Simulation summary

Compound; Symmetry; Case; Method; Result; lab value
Sn2SeSO10; C2; at 1.5 GPa; hybrid DFT (HSE06); "a 6.965 Å; b lattice parameter 8.476 Å; unit-cell parameter c 7.105 Å; density 4.439 g/cc; mean nearest-neighbour (NN) spacing 1.653 Å; minimum distance from O to its nearest neighbors 1.462 Å"; -
intermetallic Co4Pd4PtNi4; I4/m; -; DFT (PBEsol); "a 9.330 Å; unit-cell parameter c 3.647 Å; density 11.42 g/cc; mean nearest-neighbour (NN) spacing 2.481 Å"; -
MgHg5Se6 (magnesium mercury selenide); R32; -; DFT (r2SCAN); "a 7.808 Å; unit-cell parameter c 19.75 Å; density 7.171 g/cc; mean nearest-neighbour (NN) spacing 2.620 Å"; -
TaW3SSe7; Cm; -; r2SCAN+D3(BJ); "a 26.44 Å; b lattice parameter 3.322 Å; unit-cell parameter c 5.753 Å; density 8.868 g/cc; mean nearest-neighbour (NN) spacing 2.506 Å; angle between the a and c axes of the conventional cell 102.5 deg"; -
Ga2Al3O8; C2/m; -; DFT (r2SCAN); "a 9.745 Å; b lattice parameter 5.712 Å; unit-cell parameter c 4.898 Å; density 4.569 g/cc; mean nearest-neighbour (NN) spacing 1.859 Å; angle between the a and c axes of the conventional cell 111.8 deg"; -
TiGeO4; Cm; -; DFT (r2SCAN); "a 11.89 Å; b lattice parameter 3.669 Å; unit-cell parameter c 6.543 Å; density 4.474 g/cc; mean nearest-neighbour (NN) spacing 1.821 Å; angle between the a and c axes of the conventional cell 106.4 deg"; -
TaS2; R-3m; at 6 GPa; r2SCAN+D3(BJ); "a 3.298 Å; unit-cell parameter c 17.15 Å; density 7.556 g/cc; mean nearest-neighbour (NN) spacing 2.443 Å; minimum distance from Ta to its nearest neighbors 2.443 Å; longest Ta bond length in the first coordination shell 2.443 Å"; TaS2 (trigonal) at ambient pressure: density 7.16 g/cm³ (powder, x-ray diffraction)
intermetallic ScPdCu3Ni; R3m; -; DFT (r2SCAN); "a 4.813 Å; unit-cell parameter c 11.87 Å; density 8.381 g/cc; mean nearest-neighbour (NN) spacing 2.540 Å; minimum distance from Sc to its nearest neighbors 2.814 Å; longest Sc bond length in the first coordination shell 2.984 Å"; -